Calculated properties

YCuZn2Te4 (R3m) | r2SCAN+rVV10 | theoretical energy band gap 0.68 eV
Cd2O9Sn5Te2 (P1), gap: HSE06, wavelength: 193, period: 100, width: 30, height: 150 | Meep, on r2SCAN+rVV10 with the gap of HSE06 | polarization extinction ratio (PER) of the wire grid at 193 nm 24.5 dB | pass-axis transmittance of the wire grid at 193 nm 29 %
In6MoO12 (R-3) | r²SCAN | largest principal value of the r2SCAN BTE lattice thermal conductivity tensor at 300 K 2.48 W/mK
BNbO4 (I4_1/a) | r²SCAN | bulk modulus B 297 GPa
FePtSb6 (C2/m), (010) face, NSP calculation | r²SCAN | specific surface energy 0.86 J m⁻²
Mn2Ge3O8 (C2/m) | r2SCAN+U | ΔEf -1.97 eV atom⁻¹
In7S8Tl (R3m) | r2SCAN+rVV10 with independent particles and HSE06's gap, where absorption reaches 1 per μm | optical absorption edge taken at α = 1 μm⁻¹ 1.51 eV
Al5La3O12 garnet | r²SCAN | ΔEf -3.47 eV atom⁻¹
zinc silicon diarsenide (Pna2_1) | HSE06 | ΔEf -0.27 eV atom⁻¹; vs measured: ZnSiAs2 (I-42d): formation enthalpy -92.9 kJ/mol
AcNbO4 (P2_1/c) | HSE06 | theoretical energy band gap 5.81 eV
NSn2Th (P4/nmm), (103) face | r2SCAN+rVV10 | specific surface energy 0.86 J m⁻²
CsNdSb4O12 (P-31m), carriers: electrons | a thermal average over PBEsol's bands (fitted to HSE06's) | HSE06 conductivity effective mass of electrons 0.469 m0